Li$_{8}$Cd$_{3}$ (space group R$\bar{3}$m) | r2SCAN meta-GGA | r2SCAN resistivity of a square wire of width 8 nm at 300 K, including any spin-orbit correction 31.8 μΩ·cm | Drude momentum relaxation time of electrons at 300 K in r2SCAN, with any spin-orbit coupling correction included 6.7 fs | electrical resistivity due to phonon scattering at 77 K in the Ziman approximation, using r2SCAN with any correction for spin-orbit interaction 3.62 μΩ·cm | plasma frequency (r2SCAN, with any SOC correction) 6.04 eV | temperature coefficient of the phonon-limited resistivity at 300 K (r2SCAN, with any spin-orbit correction) 0.362 % per K | maximum-to-minimum directional resistivity ratio 1.06
Ba2Nb5O9 (space group P4/mmm), spin-orbit: if heavy | r2SCAN meta-GGA | r2SCAN resistivity of a square wire of width 8 nm at 300 K, including any spin-orbit correction 39.4 μΩ·cm